First-principles data

We ran r2SCAN+rVV10 on VHf2SeS5 (space group Cm) and found that its enthalpy of formation is -1.52 eV per atom.
We ran BEEF-vdW on Mg5Pd4Sn (space group P4/mmm) (remark: doubtful: it includes the strain energy of another functional's geometry) and found that its enthalpy of formation is -0.60 eV per atom.